DFT results

At the LDA level, tetragonal perovskite SrSnO₃ shows a theoretical VBM–CBM gap of 1.45 eV. Experimentally, SrSnO3 (Pnma) has a band gap of 4.16 eV.
At the PET-OMat-S (machine-learned potential) level, Ti3SiSe8 [C2/m] shows an average volume per atom of 21.8 Å3/atom.